Calculated properties

According to HSE, the Nb_{Zr}–Si_{Zr} pair in baddeleyite (O₂Zr) (charge 0, spin 1/2, about C1 symmetry, nucleus: Zr with 7 O at 2.03 to 2.31 Å, 3.94 Å from the atom with the most spin) (remark: not checked against measurements) has a ⁹¹Zr nuclear quadrupole coupling constant (NQCC) of 31.0 MHz and an asymmetry of the EFG tensor of 0.38.